Simulation summary

Calculations on a ferroelectric Pca2_1 Hf0.5Zr0.5O2(001) film sandwiched between W(110) electrodes under short-circuit conditions (8 cation planes thick, ordered alloy, bcc W strained to fit the film, abrupt single-domain model, polarization counted from cubic fluorite, polarized from bottom to top, with one added H atom in the top electrode, one per 79 Å², neutral cell, planes counted from the interface that the polarization points away from) with r²SCAN+rVV10 (remark: not checked against measurements) yield an electronic density of states D(EF) in cation layer 1 of 0.097 per eV per cation, an electronic density of states D(EF) in cation layer 2 of 0.0051 per eV per cation, an electronic density of states D(EF) in cation layer 3 of 0.00027 per eV per cation, an electronic density of states D(EF) in cation layer 4 of 2.1e-05 per eV per cation, an electronic density of states D(EF) in cation layer 5 of 4.7e-05 per eV per cation and an electronic density of states D(EF) in cation layer 6 of 0.00055 per eV per cation.

Calculations on a short-circuited Rh(111)/wurtzite Al0.86B0.14N(0001)/Rh(111) capacitor (monodomain layer 8 cation planes thick, lower-fraction cation ordered into zigzag chains, abrupt junctions, fcc Rh strained to be commensurate with the layer, plane index rising toward the interface P points to) with r²SCAN+rVV10 (remark: not checked against measurements) yield an electronic density of states D(EF) in cation layer 1 of 0.011 per eV per cation, an electronic density of states D(EF) in cation layer 2 of 0.0014 per eV per cation, an electronic density of states D(EF) in cation layer 3 of 0.00017 per eV per cation, an electronic density of states D(EF) in cation layer 4 of 2.7e-05 per eV per cation, an electronic density of states D(EF) in cation layer 5 of 6.5e-05 per eV per cation and an electronic density of states D(EF) in cation layer 6 of 0.00044 per eV per cation.

Calculations on a ferroelectric Pca2_1 Hf0.5Zr0.5O2(001) film sandwiched between Mo(110) electrodes under short-circuit conditions (8 cation planes thick, ordered alloy, bcc Mo strained to fit the film, abrupt single-domain model, polarization counted from cubic fluorite, with Mg in place of all the outermost cations and 1 O removed for each outermost cation at its top interface, polarized toward the top interface, planes counted from the interface that the polarization points away from) with r²SCAN+rVV10 (remark: not checked against measurements; the film became distorted at an interface) yield an electronic density of states D(EF) in cation layer 1 of 0.082 per eV per cation, an electronic density of states D(EF) in cation layer 2 of 0.0045 per eV per cation, an electronic density of states D(EF) in cation layer 3 of 0.00023 per eV per cation, an electronic density of states D(EF) in cation layer 4 of 2e-05 per eV per cation, an electronic density of states D(EF) in cation layer 5 of 4e-05 per eV per cation and an electronic density of states D(EF) in cation layer 6 of 0.00046 per eV per cation.

Calculations on a short-circuited W(110)/wurtzite Al0.67Sc0.33N(0001)/W(110) capacitor (8 cation planes thick, ordered alloy with zigzag chains of the rarer cation, bcc W strained to fit the film, abrupt single-domain model, with 2/3 N added for each outermost cation at its top interface, polarized away from the top interface, planes counted from the interface that the polarization points away from) with r²SCAN+rVV10 (remark: not checked against measurements; an electrode reconstructed) yield an electronic density of states D(EF) in cation layer 1 of 0.014 per eV per cation, an electronic density of states D(EF) in cation layer 2 of 0.0015 per eV per cation, an electronic density of states D(EF) in cation layer 3 of 0.00016 per eV per cation, an electronic density of states D(EF) in cation layer 4 of 7.4e-05 per eV per cation, an electronic density of states D(EF) in cation layer 5 of 0.00029 per eV per cation and an electronic density of states D(EF) in cation layer 6 of 0.0013 per eV per cation.

With r²SCAN+rVV10, we obtain for a wurtzite-phase Al0.67Sc0.33N (0001) layer between two grounded Ti-terminated TiN (111) contacts (8 cation planes thick, ordered alloy with zigzag chains of the rarer cation, rock-salt TiN strained to fit the film, abrupt single-domain model, polarized from bottom to top, with one N moved from the film's outermost layer into the electrode at the top interface, one per 55 Å², neutral cell, planes counted from the interface that the polarization points away from) (remark: not checked against measurements; the electrode is strained by up to 5.6%) an electronic density of states D(EF) in cation layer 1 of 0.066 per eV per cation, an electronic density of states D(EF) in cation layer 2 of 0.0083 per eV per cation, an electronic density of states D(EF) in cation layer 3 of 0.00096 per eV per cation, an electronic density of states D(EF) in cation layer 4 of 0.00013 per eV per cation, an electronic density of states D(EF) in cation layer 5 of 0.00022 per eV per cation and an electronic density of states D(EF) in cation layer 6 of 0.00070 per eV per cation.

Calculations on a shorted capacitor of tetragonal (P4mm) PbTiO3 (001) between Cu(001) electrodes (17 cation planes thick, ending in TiO2, fcc Cu strained to fit the film, abrupt single-domain model, planes counted from the interface that the polarization points away from) with r²SCAN+rVV10 (remark: not checked against measurements; the electrode is strained by up to 8.7%) yield an electronic density of states D(EF) in cation layer 1 of 0.053 per eV per cation, an electronic density of states D(EF) in cation layer 2 of 0.0094 per eV per cation, an electronic density of states D(EF) in cation layer 3 of 0.0052 per eV per cation, an electronic density of states D(EF) in cation layer 4 of 0.00032 per eV per cation, an electronic density of states D(EF) in cation layer 5 of 0.00021 per eV per cation and an electronic density of states D(EF) in cation layer 6 of 4.1e-05 per eV per cation.

With r²SCAN+rVV10, we obtain for a short-circuited TiN(111)/Hf0.5Zr0.5O2(001)/TiN(111) capacitor with a polar Pca2_1 film and Ti-terminated electrodes (8 cation planes thick, ordered alloy, rock-salt TiN strained to fit the film, abrupt single-domain model, polarization counted from cubic fluorite, with W in place of all the outermost cations and 1 O added for each outermost cation at its top interface, polarized toward the top interface, planes counted from the interface that the polarization points away from) (remark: not checked against measurements) an electronic density of states D(EF) in cation layer 1 of 0.16 per eV per cation, an electronic density of states D(EF) in cation layer 2 of 0.0068 per eV per cation, an electronic density of states D(EF) in cation layer 3 of 0.00067 per eV per cation, an electronic density of states D(EF) in cation layer 4 of 6.8e-05 per eV per cation, an electronic density of states D(EF) in cation layer 5 of 0.00020 per eV per cation and an electronic density of states D(EF) in cation layer 6 of 0.0030 per eV per cation.

Calculations on a wurtzite-phase Zn0.67Mg0.33O (0001) layer between two grounded Al-terminated RhAl (001) contacts (8 cation planes thick, ordered alloy with zigzag chains of the rarer cation, CsCl-type RhAl strained to fit the film, single domain, planes counted from the interface that the polarization points away from) with r²SCAN+rVV10 (remark: not checked against measurements; the electrode is strained by up to 5.8%; an interface reacted) yield an electronic density of states D(EF) in cation layer 1 of 0.010 per eV per cation, an electronic density of states D(EF) in cation layer 2 of 0.0071 per eV per cation, an electronic density of states D(EF) in cation layer 3 of 0.0065 per eV per cation, an electronic density of states D(EF) in cation layer 4 of 0.0048 per eV per cation, an electronic density of states D(EF) in cation layer 5 of 0.0030 per eV per cation and an electronic density of states D(EF) in cation layer 6 of 0.0023 per eV per cation.